Simulation summary

According to binary-encounter-Bethe (BEB) theory on Hartree-Fock orbitals with an ωB97M-V threshold, gaseous IrH2Cl2 (name: dichlorodihydridoiridium) (remark: not checked against measurements; Hartree-Fock's electronic state may differ from DFT's) has a total electron impact ionisation cross-section at 70 eV of 11.9 Å², a total electron impact ionisation cross-section at 100 eV of 11.6 Å², a total electron impact ionisation cross-section at 200 eV of 9.21 Å², a total electron impact ionisation cross-section at 500 eV of 5.41 Å² and a total electron impact ionisation cross-section at 1000 eV of 3.28 Å².

At the binary-encounter-Bethe (BEB) theory on Hartree-Fock orbitals with an ωB97M-V threshold level, gaseous TeBr4 (name: tellurium tetrabromide) (remark: not checked against measurements) shows a total electron impact ionisation cross-section at 70 eV of 19.7 Å², a total electron impact ionisation cross-section at 100 eV of 18.3 Å², a total electron impact ionisation cross-section at 200 eV of 13.6 Å², a total electron impact ionisation cross-section at 500 eV of 7.59 Å² and a total electron impact ionisation cross-section at 1000 eV of 4.50 Å².

At the binary-encounter-Bethe (BEB) theory on Hartree-Fock orbitals with an ωB97M-V threshold level, gaseous ZnEt2(thf) (name: diethyl(tetrahydrofuran)zinc) (remark: not checked against measurements) shows a total electron impact ionisation cross-section at 70 eV of 25.3 Å², a total electron impact ionisation cross-section at 100 eV of 24.9 Å², a total electron impact ionisation cross-section at 200 eV of 20.3 Å², a total electron impact ionisation cross-section at 500 eV of 12.3 Å² and a total electron impact ionisation cross-section at 1000 eV of 7.60 Å².

According to binary-encounter-Bethe (BEB) theory on Hartree-Fock orbitals with an ωB97M-V threshold, gaseous Fe(CO)5 (name: pentacarbonyliron) (remark: not checked against measurements; its ionization threshold is unsure; Hartree-Fock's electronic state may differ from DFT's) has a total electron impact ionisation cross-section at 70 eV of 14.6 Å², a total electron impact ionisation cross-section at 100 eV of 15.4 Å², a total electron impact ionisation cross-section at 200 eV of 13.8 Å², a total electron impact ionisation cross-section at 500 eV of 8.98 Å² and a total electron impact ionisation cross-section at 1000 eV of 5.69 Å².

According to binary-encounter-Bethe (BEB) theory on Hartree-Fock orbitals with an ωB97M-V threshold, gaseous AlMe2(OEt) (name: ethoxodimethylaluminium) (remark: not checked against measurements) has a total electron impact ionisation cross-section at 70 eV of 15.5 Å², a total electron impact ionisation cross-section at 100 eV of 15.2 Å², a total electron impact ionisation cross-section at 200 eV of 12.0 Å², a total electron impact ionisation cross-section at 500 eV of 7.04 Å² and a total electron impact ionisation cross-section at 1000 eV of 4.26 Å².

At the binary-encounter-Bethe (BEB) theory on Hartree-Fock orbitals with an ωB97M-V threshold level, gaseous BH2(NEt2) (name: (diethylamino)borane) (remark: not checked against measurements) shows a total electron impact ionisation cross-section at 70 eV of 15.0 Å², a total electron impact ionisation cross-section at 100 eV of 14.7 Å², a total electron impact ionisation cross-section at 200 eV of 11.7 Å², a total electron impact ionisation cross-section at 500 eV of 6.83 Å² and a total electron impact ionisation cross-section at 1000 eV of 4.14 Å².

According to binary-encounter-Bethe (BEB) theory on Hartree-Fock orbitals with an ωB97M-V threshold, gaseous SnCl2(NMe2)2 (name: dichlorobis(dimethylamido)tin) (remark: not checked against measurements) has a total electron impact ionisation cross-section at 70 eV of 24.1 Å², a total electron impact ionisation cross-section at 100 eV of 23.5 Å², a total electron impact ionisation cross-section at 200 eV of 18.5 Å², a total electron impact ionisation cross-section at 500 eV of 10.8 Å² and a total electron impact ionisation cross-section at 1000 eV of 6.51 Å².

According to binary-encounter-Bethe (BEB) theory on Hartree-Fock orbitals with an ωB97M-V threshold, gaseous CFCl2I (name: dichlorofluoroiodomethane) (remark: not checked against measurements) has a total electron impact ionisation cross-section at 70 eV of 12.9 Å², a total electron impact ionisation cross-section at 100 eV of 12.5 Å², a total electron impact ionisation cross-section at 200 eV of 9.84 Å², a total electron impact ionisation cross-section at 500 eV of 5.75 Å² and a total electron impact ionisation cross-section at 1000 eV of 3.48 Å².

According to binary-encounter-Bethe (BEB) theory on Hartree-Fock orbitals with an ωB97M-V threshold, gaseous Si(NHtBu)2 (name: bis(tert-butylamido)silicon) (remark: not checked against measurements) has a total electron impact ionisation cross-section at 70 eV of 28.6 Å², a total electron impact ionisation cross-section at 100 eV of 27.8 Å², a total electron impact ionisation cross-section at 200 eV of 22.0 Å², a total electron impact ionisation cross-section at 500 eV of 12.8 Å² and a total electron impact ionisation cross-section at 1000 eV of 7.75 Å².

According to binary-encounter-Bethe (BEB) theory on Hartree-Fock orbitals with an ωB97M-V threshold, gaseous IrOI (name: iodooxoiridium) (remark: not checked against measurements; its ionization threshold is unsure; Hartree-Fock's electronic state may differ from DFT's; a ground state's spin is unsure; spin-contaminated) has a total electron impact ionisation cross-section at 70 eV of 11.0 Å², a total electron impact ionisation cross-section at 100 eV of 10.7 Å², a total electron impact ionisation cross-section at 200 eV of 8.47 Å², a total electron impact ionisation cross-section at 500 eV of 5.01 Å² and a total electron impact ionisation cross-section at 1000 eV of 3.05 Å².

At the binary-encounter-Bethe (BEB) theory on Hartree-Fock orbitals with an ωB97M-V threshold level, gaseous SnMe3(NH2) (name: amidotrimethyltin) (remark: not checked against measurements) shows a total electron impact ionisation cross-section at 70 eV of 15.4 Å², a total electron impact ionisation cross-section at 100 eV of 14.8 Å², a total electron impact ionisation cross-section at 200 eV of 11.5 Å², a total electron impact ionisation cross-section at 500 eV of 6.65 Å² and a total electron impact ionisation cross-section at 1000 eV of 4.00 Å².

At the binary-encounter-Bethe (BEB) theory on Hartree-Fock orbitals with an ωB97M-V threshold level, gaseous Mo(NtBu)F2 (name: (tert-butylimido)difluoromolybdenum) (remark: not checked against measurements; Hartree-Fock's electronic state may differ from DFT's) shows a total electron impact ionisation cross-section at 70 eV of 17.0 Å², a total electron impact ionisation cross-section at 100 eV of 17.2 Å², a total electron impact ionisation cross-section at 200 eV of 14.4 Å², a total electron impact ionisation cross-section at 500 eV of 8.88 Å² and a total electron impact ionisation cross-section at 1000 eV of 5.49 Å².

According to binary-encounter-Bethe (BEB) theory on Hartree-Fock orbitals with an ωB97M-V threshold, gaseous Nb(SiH3)Cl4 (name: tetrachloro(silyl)niobium) (remark: not checked against measurements; Hartree-Fock's electronic state may differ from DFT's) has a total electron impact ionisation cross-section at 70 eV of 19.8 Å², a total electron impact ionisation cross-section at 100 eV of 19.0 Å², a total electron impact ionisation cross-section at 200 eV of 14.8 Å², a total electron impact ionisation cross-section at 500 eV of 8.50 Å² and a total electron impact ionisation cross-section at 1000 eV of 5.11 Å².

At the binary-encounter-Bethe (BEB) theory on Hartree-Fock orbitals with an ωB97M-V threshold level, gaseous ZnMe(SMe) (name: (methanethiolato)(methyl)zinc) (remark: not checked against measurements) shows a total electron impact ionisation cross-section at 70 eV of 12.6 Å², a total electron impact ionisation cross-section at 100 eV of 12.1 Å², a total electron impact ionisation cross-section at 200 eV of 9.67 Å², a total electron impact ionisation cross-section at 500 eV of 5.85 Å² and a total electron impact ionisation cross-section at 1000 eV of 3.64 Å².

At the binary-encounter-Bethe (BEB) theory on Hartree-Fock orbitals with an ωB97M-V threshold level, gaseous MnMe(CO)4 (name: tetracarbonyl(methyl)manganese) (remark: not checked against measurements; Hartree-Fock's electronic state may differ from DFT's) shows a total electron impact ionisation cross-section at 70 eV of 15.7 Å², a total electron impact ionisation cross-section at 100 eV of 16.2 Å², a total electron impact ionisation cross-section at 200 eV of 14.0 Å², a total electron impact ionisation cross-section at 500 eV of 8.90 Å² and a total electron impact ionisation cross-section at 1000 eV of 5.58 Å².

At the binary-encounter-Bethe (BEB) theory on Hartree-Fock orbitals with an ωB97M-V threshold level, gaseous InMe2(iBu) (name: isobutyldimethylindium) (remark: not checked against measurements) shows a total electron impact ionisation cross-section at 70 eV of 21.0 Å², a total electron impact ionisation cross-section at 100 eV of 20.5 Å², a total electron impact ionisation cross-section at 200 eV of 16.3 Å², a total electron impact ionisation cross-section at 500 eV of 9.66 Å² and a total electron impact ionisation cross-section at 1000 eV of 5.89 Å².

According to binary-encounter-Bethe (BEB) theory on Hartree-Fock orbitals with an ωB97M-V threshold, gaseous MoBr2(CO)4 (name: dibromotetracarbonylmolybdenum) (remark: not checked against measurements; Hartree-Fock's electronic state may differ from DFT's) has a total electron impact ionisation cross-section at 70 eV of 21.6 Å², a total electron impact ionisation cross-section at 100 eV of 21.4 Å², a total electron impact ionisation cross-section at 200 eV of 17.4 Å², a total electron impact ionisation cross-section at 500 eV of 10.5 Å² and a total electron impact ionisation cross-section at 1000 eV of 6.44 Å².

According to binary-encounter-Bethe (BEB) theory on Hartree-Fock orbitals with an ωB97M-V threshold, gaseous BBr (name: boron monobromide) (remark: not checked against measurements) has a total electron impact ionisation cross-section at 70 eV of 5.88 Å², a total electron impact ionisation cross-section at 100 eV of 5.50 Å², a total electron impact ionisation cross-section at 200 eV of 4.11 Å², a total electron impact ionisation cross-section at 500 eV of 2.30 Å² and a total electron impact ionisation cross-section at 1000 eV of 1.37 Å².

According to binary-encounter-Bethe (BEB) theory on Hartree-Fock orbitals with an ωB97M-V threshold, gaseous Si(vinyl)2 (name: divinylsilicon) (remark: not checked against measurements) has a total electron impact ionisation cross-section at 70 eV of 13.5 Å², a total electron impact ionisation cross-section at 100 eV of 12.8 Å², a total electron impact ionisation cross-section at 200 eV of 9.75 Å², a total electron impact ionisation cross-section at 500 eV of 5.56 Å² and a total electron impact ionisation cross-section at 1000 eV of 3.33 Å².

According to binary-encounter-Bethe (BEB) theory on Hartree-Fock orbitals with an ωB97M-V threshold, gaseous MoOClI (name: chloroiodooxomolybdenum) (remark: not checked against measurements; its ionization threshold is unsure; Hartree-Fock's electronic state may differ from DFT's) has a total electron impact ionisation cross-section at 70 eV of 12.9 Å², a total electron impact ionisation cross-section at 100 eV of 12.4 Å², a total electron impact ionisation cross-section at 200 eV of 9.71 Å², a total electron impact ionisation cross-section at 500 eV of 5.67 Å² and a total electron impact ionisation cross-section at 1000 eV of 3.43 Å².

According to binary-encounter-Bethe (BEB) theory on Hartree-Fock orbitals with an ωB97M-V threshold, gaseous furan (remark: not checked against measurements) has a total electron impact ionisation cross-section at 70 eV of 9.45 Å², a total electron impact ionisation cross-section at 100 eV of 9.37 Å², a total electron impact ionisation cross-section at 200 eV of 7.63 Å², a total electron impact ionisation cross-section at 500 eV of 4.57 Å² and a total electron impact ionisation cross-section at 1000 eV of 2.80 Å².

At the binary-encounter-Bethe (BEB) theory on Hartree-Fock orbitals with an ωB97M-V threshold level, gaseous ZnMe(StBu) (name: (tert-butanethiolato)(methyl)zinc) (remark: not checked against measurements) shows a total electron impact ionisation cross-section at 70 eV of 20.0 Å², a total electron impact ionisation cross-section at 100 eV of 19.4 Å², a total electron impact ionisation cross-section at 200 eV of 15.5 Å², a total electron impact ionisation cross-section at 500 eV of 9.25 Å² and a total electron impact ionisation cross-section at 1000 eV of 5.69 Å².

According to binary-encounter-Bethe (BEB) theory on Hartree-Fock orbitals with an ωB97M-V threshold, gaseous CBr3I (name: tribromoiodomethane) (remark: not checked against measurements) has a total electron impact ionisation cross-section at 70 eV of 18.3 Å², a total electron impact ionisation cross-section at 100 eV of 17.1 Å², a total electron impact ionisation cross-section at 200 eV of 12.7 Å², a total electron impact ionisation cross-section at 500 eV of 7.11 Å² and a total electron impact ionisation cross-section at 1000 eV of 4.22 Å².

According to binary-encounter-Bethe (BEB) theory on Hartree-Fock orbitals with an ωB97M-V threshold, gaseous InO(OH) (name: hydroxooxoindium) (remark: not checked against measurements) has a total electron impact ionisation cross-section at 70 eV of 7.66 Å², a total electron impact ionisation cross-section at 100 eV of 7.77 Å², a total electron impact ionisation cross-section at 200 eV of 6.69 Å², a total electron impact ionisation cross-section at 500 eV of 4.25 Å² and a total electron impact ionisation cross-section at 1000 eV of 2.67 Å².